optB88-vdW//rev-vdW-DF2 run on the reaction CH3CH2OH* → CH3CHOH* + H* on Rh(111) precovered with 9.9 CO per nm², 1.01 nm² cell (remark: the same calculation in rev-vdW-DF2 missed its lab check on clean surfaces' barriers; includes a transfer of charge that depends on the cell, and is probably overstated; the barrier may be too high, as the path starts above the reactants' lowest state; the barrier may be too low, as DFT didn't follow the whole path) finished: ETS − E(separately adsorbed products) = 0.56 eV
HSE06 on r2SCAN geometries run on amorphous InGaZnO4 of low density (5.24 g/cm³), Zn atom (bonded to 4 O; to 5 O without the defect; 2.47 Å from the defect) at an O vacancy (charge 0; the missing O was bonded to 2 In and 2 Zn; nearest metals In at 2.1 Å, In at 2.1 Å, Zn at 2.5 Å, Zn at 2.6 Å and Ga at 3.7 Å) (remark: such values missed their lab check; a learned potential made the glass; includes a lasting rearrangement of the glass) finished: ⁶⁷Zn C_Q = 22.0 MHz
optB88-vdW//rev-vdW-DF2 run on surface reaction CCHCHC(C)CCHO_ads → CCHCHC(C)C_ads + HCO_ads over Ru(0001) (remark: the same calculation in rev-vdW-DF2 missed its lab check) finished: activation energy from the adsorbed reactant = 0.83 eV
r2SCAN-D4//ωB97X-D3(BJ) run on gas-phase ion-pair formation e⁻ + GeMe(SiH3) → Ge(SiH3)⁺ + CH3⁻ + e⁻ (remark: not checked against measurements) finished: Eth (thermochemical, 0 K) = 10.29 eV
r2SCAN run on GaN, As_N-Va_Ga, overall spin moment 1 μB when the defect charge is -2, 0 μB when it is -3 (remark: one charge would lose its carrier to a band) finished: ΔQ in the one-dimensional configuration coordinate diagram (-2/-3) = 1.63 amu^½ Å, largest atomic displacement between the -2 and -3 charge states = 0.16 Å
r2SCAN+rVV10 run on hydroxylated m-ZrO2(-111) with 4.5 × 10¹⁴ bridging OH/cm², reaction C4H9S* + H2O → BuSH + OH* at a full inhibitor layer of butanethiol (bound by BuSH + OH* → C4H9S* + H2O; 3.0 per nm²), 1.33 nm² of surface per supercell finished: dTS(H–S) of the bond formed in the reaction = 1.51 Å, dTS(O–Zr) of the bond formed in the reaction = 2.27 Å, dTS(O–H) of the bond cleaved in the reaction = 1.34 Å, shorter of the two scissile sulfur–zirconium bond distances at the transition state = 3.17 Å, sulfur–zirconium distance in the transition state for the longer of the two such bonds broken in the reaction = 4.62 Å, minimum possible magnitude of the transition state's imaginary frequency = 311 cm⁻¹
DD-r2SCAN run on ZnO, Pd_Zn center, overall spin moment 2 μB when the defect charge is +2, 3 μB when it is +1 (remark: a lower electronic state was found; one vibration describes it poorly; such barriers missed their lab check, and real ones can be far lower) finished: classical barrier for electron capture at charge state +2 (configuration-coordinate diagram) = 0.75 eV, classical barrier for hole capture at charge state +1 (configuration-coordinate diagram) = 0.57 eV
B2GP-PLYP-D3(BJ)//ωB97X-D3(BJ) run on the gas-phase dissociative electron attachment e⁻ + CCl2Br2 → CClBr2⁻ + Cl (remark: not checked against measurements) finished: Eth (thermochemical, 0 K) = 0.67 eV
HSE06 ΔSCF on r2SCAN+rVV10 geometries run on (101) surface of α-cristobalite SiO2 bearing 2.4 trimethylsiloxy and 2.4 OH groups per square nanometer, surface Si atom (bonded to O and 2 C, and to O of the adsorbate; 1.4 Å below the adsorbate-free surface's top heavy atom) beside reacted acetic acid (turned into C3H7O2 (with CH3 from the slab, on Si)), 0.61 nm⁻² coverage (remark: its lab check passed, but had no case like this; one of several forms of this termination; other products may be lower) finished: Si 2p3/2 XPS peak position on a binding-energy scale zeroed at the adsorbate-free surface's vacuum level and calibrated with one measured line = 106.55 eV, binding energy offset of the silicon 2p3/2 photoemission peak from the substrate's own peak = -1.32 eV
r2SCAN+rVV10 run on Si(111) with a full monolayer of H in on-top sites, gain peak (mostly the C-H stretch of CH2 bonded to C and N; the lower in wavenumber of 2 such) in the infrared difference spectrum (after less before, reacting groups only, field normal to the surface, 20 cm-1 line width) of the step Si-H* + Hf(NEtMe)4 → Si-Hf(NEtMe)3* + HNEtMe, computational cell 1.2 nm² in area (remark: the product may have lower forms) finished: wave number (harmonic) = 2943 cm⁻¹
rev-vdW-DF2//r2SCAN+rVV10 run on 2×1-reconstructed clean Ge(001), reaction AsH2C(CH3)3(g) → AsHC(CH3)3* + H* (dissociative adsorption) at the two atoms of one dimer (bare Ge and bare Ge), slab model with a 2.56 nm² lateral cell (remark: not checked against measurements) finished: adsorption energy before reaction, E(adsorbed) − E(separated) = -1.03 eV, reaction energy relative to the separated reactants = -1.51 eV
LAK on r2SCAN geometries run on amorphous gallium zinc oxide with an atomic Ga:Zn ratio of 1:2, O atom (neighbours Zn at 1.89 Å (which has 3 O), Zn at 2.00 Å (4 O), Zn at 2.05 Å (5 O), Zn at 2.08 Å (5 O); 2.73 Å from the defect) at an O vacancy (charge +1; the missing O was bonded to 1 Ga and 3 Zn; nearest metals Zn at 1.6 Å, Zn at 1.9 Å, Zn at 2.2 Å, Ga at 3.2 Å and Zn at 3.2 Å) (remark: a learned potential made the glass; this form is never the stable one in HSE06) finished: s-channel spin population in the atom's projector augmented-wave sphere = 0.007 electrons, on-site p spin magnetisation within the PAW radius = 0.070 electrons
a collision-limit estimate on r2SCAN-D4//PBE0-D3(BJ) run on the gas-phase reaction Co(CO)2(NO)(PH3) → Co(CO)(NO)(PH3) + CO (remark: not checked against measurements; the functionals disagree widely; the program warned about an electronic state) finished: log10 of the upper-bound first-order rate constant (s⁻¹) in the high-pressure limit at 200 °C = -3.6, log10 of the upper-bound first-order rate constant (s⁻¹) in the high-pressure limit at 300 °C = 0.2, log10 of the upper-bound first-order rate constant (s⁻¹) in the high-pressure limit at 400 °C = 2.9
r2SCAN + spin-orbit coupling + Boltzmann transport with a constant relaxation time run on famatinite Cu3SbS4, r2SCAN-relaxed structure (remark: the same calculation in r2SCAN missed its lab check on Hall coefficients for a constant mean free path; it has a gap, or nearly one, in some functional, so may be no metal; the mean Hall coefficient's sign depends on the scattering that is assumed) finished: 295 K ordinary Hall coeff. (low field, B along a, − for electrons, + for holes) = -40.0 ×10⁻¹⁰ m³/C, low-field ordinary Hall coefficient RH at 295 K for B ∥ c = -75.0 ×10⁻¹⁰ m³/C, direction-averaged ordinary low-field Hall coefficient RH at 295 K (negative for electrons) = -51.7 ×10⁻¹⁰ m³/C
PBEsol run on GB diffusion of Al in the Σ5 (310)[001] symmetric tilt GB of fcc Cu (remark: the same calculation in r2SCAN missed its lab check) finished: energy penalty for substitutional occupancy by Al relative to its most stable state there = 0.00 eV, E(Al_Cu + V_Cu pair) − E(most stable Al state there) = 0.74 eV, ΔE of the Al interstitial or interstitialcy vs. the most stable Al configuration there = 0.32 eV
r2SCAN + Landauer transport run on interstitial C at the Σ11 (113)[1-10] symmetric tilt grain boundary in L12 Al3Sc, 0.9 solute atoms per nm² (remark: this method missed its lab check on pure metals' clean boundaries; may not be converged) finished: ΔRA relative to the clean boundary = 0.090 fΩ m², ASR (area-specific resistance) = 1.83 fΩ m², mean reflection coefficient for electrons = 51.2 %, G/A (Landauer) = 0.2793 ×10¹⁵ S/m²